Computed values

WHfO4 (space group Cmmm), +1.2% biaxial strain in the (001) plane by LDA -> density of states within about 0.2 eV of the Fermi level 0.740 states/eV per atom
MoN3Ti2 (space group Immm), under 12 GPa by SCAN -> density of states within about 0.2 eV of the Fermi level 0.399 states/eV per atom
Ag2As2Ba (space group I4/mmm), uniaxially strained by +4.5% along [100] by PBEsol+SOC -> density of states within about 0.2 eV of the Fermi level 0.376 states/eV per atom
InLiO (space group P4/mmm), +1.5% biaxial strain in the (001) plane by PBEsol -> density of states within about 0.2 eV of the Fermi level 0.160 states/eV per atom, energy relative to the unstrained cell 2.320 meV/atom, mean in-plane stress, positive in tension 2.153 GPa